formula	space group	case	functional	remark	result
MgO	-	B substituting for Mg next to Ti substituting for Mg (B_Mg–Ti_Mg), charge 0, spin 3/2, about C1 symmetry, nucleus: Ti with 6 O at 2.08 to 2.26 Å, part of the defect and with the most spin	HSE06	transition-metal guests' couplings missed their lab check; a state with opposed spins is lower; the ground state is unsure; much of the isotropic part may be the PAW potential's error; the orbital term is left out, and may be large	isotropic ⁴⁷Ti hyperfine coupling a 26.5 MHz
rutile TiO2	P42/mnm	Tc on Ti's site, charge 0, spin 3/2, about D2h symmetry, nucleus: Ti with 6 O at 1.92 to 1.99 Å, 3.57 Å from the atom with the most spin, mean of 4 alike	PBEsol on HSE06 geometries	hardly checked against measurements for such a metal	isotropic ⁴⁷Ti hyperfine coupling a -1.03 MHz; axial ⁴⁷Ti hyperfine coupling b (A∥ = a + 2b) -0.25 MHz
monoclinic HfO2	-	C substituting for O next to Ti substituting for Hf (C_O–Ti_Hf), charge +1, spin 1/2, on the O site with 3 Hf at a mean 2.08 Å, about C1 symmetry, nucleus: Ti with 1 C at 1.96 Å and 6 O at 1.99 to 2.23 Å, part of the defect, 1.96 Å from the atom with the most spin	DD-PBE0 on HSE06 geometries	transition-metal guests' couplings missed their lab check; this charge is never the stable one; much of the isotropic part may be the PAW potential's error; the orbital term is left out, and may be large	isotropic ⁴⁷Ti hyperfine coupling a 2.53 MHz
Ge	-	Ti interstitial (Ti_i), at the measured lattice, charge +1, spin 3/2, about Td symmetry, nucleus: Ti with 10 Ge at 2.57 to 2.88 Å, part of the defect and with the most spin	HSE06	transition-metal guests' couplings missed their lab check; much of the isotropic part may be the PAW potential's error; the orbital term is left out, and may be large	isotropic ⁴⁷Ti hyperfine coupling a 17.9 MHz
baddeleyite (ZrO2)	-	Ca substituting for Zr next to Ti substituting for Zr (Ca_Zr–Ti_Zr), charge -1, spin 1/2, about C1 symmetry, nucleus: Ti with 6 O at 1.84 to 2.15 Å, part of the defect, 2.83 Å from the atom with the most spin	r2SCAN on HSE06 geometries	transition-metal guests' couplings missed their lab check; this charge is never the stable one; in a test radical the isotropic part was over 25% off the all-electron value	isotropic ⁴⁷Ti hyperfine coupling a 3.08 MHz; axial ⁴⁷Ti hyperfine coupling b (A∥ = a + 2b) -0.15 MHz
zircon-type HfSiO4	-	Ti substituting for Hf (Ti_Hf), charge +1, spin 1/2, about C1 symmetry, nucleus: Ti with 7 O at 1.93 to 2.23 Å, part of the defect, 2.82 Å from the atom with the most spin	r2SCAN on HSE06 geometries	transition-metal guests' couplings missed their lab check; in a test radical the isotropic part was over 25% off the all-electron value	isotropic ⁴⁷Ti hyperfine coupling a 1.24 MHz; axial ⁴⁷Ti hyperfine coupling b (A∥ = a + 2b) -0.12 MHz
tetragonal SrTiO3	-	Mo substituting for Ti (Mo_Ti), charge 0, spin 1, about C4h symmetry, nucleus: Ti with 6 O at 1.93 to 2.00 Å, 3.93 Å from the atom with the most spin, mean of 4 alike	HSE06	hardly checked against measurements for such a metal; much of the isotropic part may be the PAW potential's error; some of the distortion may be the host's own; the orbital term is left out, and may be large	isotropic ⁴⁷Ti hyperfine coupling a 1.07 MHz
cubic In2O3	-	Mg substituting for In next to Ti substituting for In (Mg_In–Ti_In), charge +1, spin 1/2, on the In site with 6 O at a mean 2.18 Å and the In site with 6 O at a mean 2.19 Å, about C1 symmetry, nucleus: Ti with 6 O at 1.93 to 2.06 Å, part of the defect, 1.93 Å from the atom with the most spin	PBEsol on HSE06 geometries	transition-metal guests' couplings missed their lab check; a lower, rearranged state exists; much of the isotropic part may be the PAW potential's error; the orbital term is left out, and may be large	isotropic ⁴⁷Ti hyperfine coupling a 4.29 MHz